{"formula": "TiNbCAs", "sg": "P-3m1", "xc": "r²SCAN", "length of lattice vector a [Å]": 3.281, "cell parameter along the c axis [Å]": 11.86, "ρ_calc [g/cm3]": 6.838, "average nearest-neighbour interatomic distance [Å]": 2.310, "minimum nearest-neighbour distance [Å]": 2.198}
{"formula": "PdCuSn2", "sg": "P-3m1", "case": "(11-20) surface, 6.1 Å film", "xc": "PBEsol", "N(E) within ~0.2 eV of EF [states/eV per atom]": 0.425}